| Formula | Case | Theory | Remark | Result |
|---|---|---|---|---|
| clean Cu(111) | reaction BCl3 → BCl2* + Cl* (dissociative adsorption), 0.88 nm² supercell | rev-vdW-DF2//r²SCAN+rVV10 | r2SCAN+rVV10 missed its lab check on barriers | activation barrier from the adsorbed state 0.17 eV; energy of the transition state above the separated reactants -0.16 eV; ΔE‡_rev 0.36 eV; ΔE‡_overall, largest rise from any state to a subsequent one 0.17 eV |
| hydroxylated monoclinic HfO2(-111), with 2.3 terminal OH and 2.3 bridging OH per nm² | reaction O-H* + RuCp2 → O-Ru(C5H5)* + CpH (first ligand exchange), 1.31 nm² cell | RPBE//r²SCAN+rVV10 | r2SCAN+rVV10 missed its lab check on barriers; the reference surface relaxed to a lower form | activation barrier from the adsorbed state 2.06 eV; energy of the transition state above the separated reactants 2.34 eV; reverse activation barrier measured from the adsorbed final state -0.02 eV; max(Ej − Ei) over all states i and later states j of the reaction path, including the desorbed state 2.36 eV |